Computed values

Q: What does rev-vdW-DF2 give for Cr₂PtSe₂Te₄ (space group P3m1) (biaxial ε_∥ = -1.5%, (0001) plane)?
A: The strain along the (0001) plane normal is 1.779 %.

Q: What does PBEsol give for GaN (biaxial ε_∥ = +0.5%, (0001) plane)?
A: The strain along the (0001) plane normal is -0.239 %.

Q: What does PBEsol give for rh-In₂O₃ (biaxial ε_∥ = -1%, (0001) plane)?
A: The strain along the (0001) plane normal is 1.109 %.

Q: What does PBEsol give for Al2NP (space group P3m1) (-2% biaxial strain in the (0001) plane)?
A: The strain along the (0001) plane normal is 1.272 %.

Q: What does PBE give for Al2SbAs (space group R3m) (-1.6% biaxial strain in the (0001) plane)?
A: The strain along the (0001) plane normal is 0.814 %.

Q: What does PBEsol give for Co₅Pt₂Cu (space group P3m1) (biaxial ε_∥ = +1%, (0001) plane)?
A: The strain along the (0001) plane normal is -0.717 %.

Task: estimate the r2SCAN result for TaNbC2 (space group P-6) (+2.4% biaxial strain in the (0001) plane).
Answer: strain along the (0001) plane normal -1.848 %

Task: estimate the rev-vdW-DF2 result for MoVTe2Se2 (space group P3m1) (+1.5% biaxial strain in the (0001) plane).
Answer: strain along the (0001) plane normal -0.905 %

Q: What does rVV10 give for Ge₂Sc₂Te₅ (space group P3̄m1) (biaxial ε_∥ = +1.2%, (0001) plane)?
A: The strain along the (0001) plane normal is -0.893 %.

Q: What does PBE+D3(BJ) give for ordered W₀.₅Mo₀.₅STe (space group P3m1) (biaxial ε_∥ = -1%, (0001) plane)?
A: The strain along the (0001) plane normal is 0.385 %.

Q: What does PBE give for InGaO3 (space group R-3) (+1.2% biaxial strain in the (0001) plane)?
A: The strain along the (0001) plane normal is -0.965 %.

Q: What does PBEsol give for SrMgSe2 (space group R-3m) (-2.25% biaxial strain in the (0001) plane)?
A: The strain along the (0001) plane normal is 1.674 %.

Task: estimate the PBE+D3(BJ) result for CdCl₂ (space group R3̄m) (biaxial ε_∥ = +1%, (0001) plane).
Answer: strain along the (0001) plane normal -0.987 %

Q: What does PBEsol give for MgBi (space group P6̄m2) (biaxial ε_∥ = +2%, (0001) plane) (remark: doubtful)?
A: The strain along the (0001) plane normal is -3.407 %.

Task: estimate the PBEsol result for ordered Sn₀.₅Ge₀.₅Te (space group R3m) (biaxial ε_∥ = -2%, (0001) plane).
Answer: strain along the (0001) plane normal 2.138 %

Task: estimate the rVV10 result for TaWO₄ (space group P6̄m2) (biaxial ε_∥ = -0.75%, (0001) plane).
Answer: strain along the (0001) plane normal 0.398 %

Task: estimate the PBE result for ordered Ge₀.₇₅Si₀.₂₅ (space group R3̄m) (biaxial ε_∥ = +0.5%, (0001) plane).
Answer: strain along the (0001) plane normal -0.174 %

Task: estimate the PBE+D3(BJ) result for MoSeTe (space group P3m1) (biaxial ε_∥ = -0.75%, (0001) plane).
Answer: strain along the (0001) plane normal 0.323 %

Task: estimate the PBEsol result for Ta4CN (space group P31m) (+1% biaxial strain in the (0001) plane).
Answer: strain along the (0001) plane normal -0.758 %

Task: estimate the r2SCAN result for ordered W₀.₃₇₅Mo₀.₆₂₅N (space group P6̄m2) (biaxial ε_∥ = -1.5%, (0001) plane).
Answer: strain along the (0001) plane normal 0.862 %

Q: What does r2SCAN give for ordered Hf₁.₅Ti₀.₅AlC (space group P3̄m1) (biaxial ε_∥ = -0.75%, (0001) plane)?
A: The strain along the (0001) plane normal is 0.352 %.

Task: estimate the PBE+D3(BJ) result for VSnS₄ (space group P3m1) (biaxial ε_∥ = -2.25%, (0001) plane).
Answer: strain along the (0001) plane normal 1.379 %

Task: estimate the rVV10 result for Ge₂V₂Te₅ (space group P3̄m1) (biaxial ε_∥ = -0.5%, (0001) plane).
Answer: strain along the (0001) plane normal 0.463 %

Task: estimate the rev-vdW-DF2 result for Si₃H (space group P3̄m1) (biaxial ε_∥ = -1%, (0001) plane).
Answer: strain along the (0001) plane normal 0.628 %

Task: estimate the PBE+D3(BJ) result for Zn2PCl (space group P3m1) (+1% biaxial strain in the (0001) plane).
Answer: strain along the (0001) plane normal -0.561 %

Q: What does r2SCAN+rVV10 give for ordered W₀.₂₅Mo₀.₇₅Se₀.₂₅Te₁.₇₅ (space group P3m1) (biaxial ε_∥ = +1.5%, (0001) plane)?
A: The strain along the (0001) plane normal is -0.760 %.

Q: What does PBE+D3(BJ) give for 1T-HfS₂ (space group P3̄m1) (biaxial ε_∥ = +3%, (0001) plane)?
A: The strain along the (0001) plane normal is -1.307 %.

Q: What does r2SCAN give for Al4Zr2C5 (space group R-3m) (+0.75% biaxial strain in the (0001) plane)?
A: The strain along the (0001) plane normal is -0.295 %.

Q: What does PBE give for Cd₃Hg₂Zn₂Te₇ (space group R3m) (biaxial ε_∥ = +1.5%, (0001) plane)?
A: The strain along the (0001) plane normal is -1.049 %.

Q: What does PBE+D3(BJ) give for Zn₃In₂S₆ (space group P3m1) (biaxial ε_∥ = +2.4%, (0001) plane)?
A: The strain along the (0001) plane normal is -2.121 %.

Task: estimate the PBEsol result for wurtzite CdO (biaxial ε_∥ = -1%, (0001) plane).
Answer: strain along the (0001) plane normal 1.636 %

Q: What does PBEsol give for MoCoAl₁₀ (space group R3̄) (biaxial ε_∥ = +0.8%, (0001) plane)?
A: The strain along the (0001) plane normal is -0.516 %.